Calculated properties

Calculations on a near-interface Ge dangling bond with two Si and one Ge back-bonds at SiO2 on strain-relaxed Si0.25Ge0.75(001) (0.9 Å into the Si0.25Ge0.75 from interface 1, total charge 0, reaction: Ge• + H2O → Ge-OH + H) with RPBE (remark: one path at one site in one model; the released atom ends up bonded, not free; the products have a lower arrangement; not checked against measurements) yield a reverse barrier of 0.39 eV and a ΔE_rxn of 0.54 eV.
Calculations on the etch step (*Si)SiCl3 → *SiCl + SiCl2(g) (SiCl2 leaving; once the site has reacted with 2 HCl) on Si(110) with a single hydrogen atom chemisorbed on each first-layer silicon atom (in-plane cell area of 1.25 nm²) with HSE06-D3(BJ)//r²SCAN+rVV10 with a ωB97M-V cluster correction (remark: r2SCAN+rVV10 missed its lab check on barriers; a higher saddle may lie on the way; a lower path may exist; may include the relief of strain in an etched pit; other bonds change too) yield an Ea,rev (from adsorbed products) of 1.67 eV.